DFT results

r2SCAN with spin–orbit coupling predicts that monoclinic AgGeSbO5 [C2/c, monoclinic] (remark: The undoped crystal's own electrons and holes change the coefficient by 10 μV/K or more up to 10¹⁸ per cm³ at 600 K and up to 10²⁰ at 900 K, and the second set's often at heavier doping and lower temperature too. Those values, of which some even have their sign reversed, hang on the gap, and on giving electrons and holes the same relaxation time. r2SCAN usually makes a gap too narrow. HSE06 gives these bands a gap of 2.05 eV; The holes are so heavy that they may hop rather than move in bands, which the calculation assumes) has a Seebeck coefficient α (undoped, direction of maximum σ, T = 600 K) of -660 uV/K, a Seebeck coefficient α (undoped, direction of maximum σ, T = 900 K) of -446 uV/K, a zero-doping Seebeck coefficient at 600 K in the second most conductive principal direction of -608 uV/K, a zero-doping Seebeck coefficient at 900 K in the second most conductive principal direction of -406 uV/K, an intrinsic S at T = 600 K along the principal axis with the smallest σ of -671 uV/K and an intrinsic S at T = 900 K along the principal axis with the smallest σ of -451 uV/K.